Simulation summary

* interstitial C near the interface of SiO2 on 4H-SiC(1-100), 1.0 Å into the amorphous SiO2 from interface 2, bonded to 1 C + 3 Si at charge +2, bonded to 1 C + 2 Si at charge -2: TASK (remark: one site in one model; one charge is only metastable; includes a wider rearrangement of the stack; the defect moves or rebonds away from this site; not converged with the cell's size; the same calculation in HSE06 missed its lab check) transition level above valence band of 4H-SiC (+1/0) -0.16 eV, transition level above valence band of 4H-SiC (0/-1) 3.79 eV